With HISS, we obtain for an O vacancy with added N near the interface of monoclinic HfO2(001) on amorphous SiO2 (z = 0.5 Å into m-HfO2, with z = 0 at interface 2) (remark: one site in one model; not checked against measurements) a binding energy of N relative to a free N atom (positive if bound), charge state 0 before and after binding of 5.95 eV, a binding energy of N relative to a free N atom (positive if bound), charge state -1 before and after binding of 9.02 eV and a binding energy (positive if bound) relative to a free N atom (Fermi level at the CBM of monoclinic HfO2) of 9.00 eV.